Crystal	Functional	Remark	Result
PtSi (100)/Sb2S3 (100) interface	r2SCAN+rVV10	this method failed a lab check: work of separation	work of separation (WoS) 0.98 J/m2
O-terminated PtCoO2 (01−11) covered by In (101)	r2SCAN+rVV10	-	interfacial spacing d 1.15 Å
F-43m BeTe(100) on I-42d ZnGeAs2(100), fit 2	r2SCAN+rVV10 with HSE06 band edges	not checked against measurements	barrier height for holes going from BeTe to ZnGeAs2 -0.11 eV; barrier height for electrons going from ZnGeAs2 to BeTe 1.25 eV
Bi2Se3 (0001)/Ag2GeS3 (100)	r2SCAN+rVV10 with HSE06 band edges	-	barrier height for holes going from Bi2Se3 to Ag2GeS3 0.19 eV